DFT results

Compound  Space group  Theory  B0 [GPa]
NiV2Se6  C2/m  DFT-r2SCAN  30
YbRu2Ir2Sb12  C2/m  DFT-r2SCAN  106